{"formula": "UZr2N3", "sg": "P-3m1", "case": "temperature: 300", "xc": "Boltzmann equation in r²SCAN", "mean width of the phonons, as a share of their frequency, at 300 K by the Boltzmann equation in r2SCAN [%]": 0.43, "share of the lattice thermal conductivity that is tunnelling between modes at 300 K by the Boltzmann equation in r2SCAN [%]": 0.33}
{"formula": "orthorhombic CsCu5S3", "case": "temperature: 300", "xc": "Boltzmann equation in r²SCAN+rVV10", "mean width of the phonons, as a share of their frequency, at 300 K by the Boltzmann equation in r2SCAN [%]": 9.84}